Computed values

HfTiN (space group Pmn21), (100) surface, 4.7 Å film by PBEsol → work function 3.6 eV
B2 AuZn (space group Pm-3m), (110) surface, 6.7 Å film by PBE → work function 4.6 eV
NiTi$_2$, thin film exposing the (111) face, around 10 Å in thickness by PBE → work function 3.0 eV
YCI, Te substituting for I in a sheet, 1 in 8 by PBE (remark: doubtful) → work function 4.3 eV
ordered Zr$_{0.5}$Ti$_{0.5}$Si (space group No. 31), (100) facet, 5.6 Å thick film by PBE → work function 3.9 eV
ordered Mg$_{0.75}$Cd$_{0.25}$ (space group No. 221), (111) facet, 10.0 Å thick film by LDA → work function 4.1 eV
CoCrS$_2$Br$_2$, neutral V$_\text{Co}$ defect in a sheet, 36 atoms/cell by PBE (remark: doubtful) → work function 5.6 eV
TaNbAsP (space group No. 44), (010) facet, 6.8 Å thick film by PBEsol → work function 4.7 eV
MoGe (space group No. 191), (10$\bar{1}$0) facet, 15.6 Å thick film by r2SCAN → work function 4.2 eV
Ti$_4$CN$_3$ (space group No. 166), (11$\bar{2}$0) facet, 6.0 Å thick film by PBE → work function 3.5 eV
HfPtGe$_2$ (space group No. 31), (100) facet, 5.7 Å thick film by PBEsol → work function 4.4 eV
hcp Cu, (0001) facet, 10.3 Å thick film by PBE → work function 4.7 eV; vs lab value: Cu (Fm-3m): work function = 4.65 eV (clean metal electrode)
TiTaRu$_2$ (space group No. 123), (110) facet, 4.3 Å thick film by rev-vdW-DF2 → work function 4.6 eV
Nb$_2$W$_5$ (space group No. 12), (001) facet, 10.5 Å thick film by r2SCAN → work function 3.8 eV
GaSb, (110) facet, 6.4 Å thick film by PBE+D3(BJ) → work function 4.6 eV; vs lab value: work function = 4.76 eV (single crystal, (110) face, p-type)
FeNiB$_2$ (space group No. 38), (010) facet, 8.7 Å thick film by PBE → work function 4.6 eV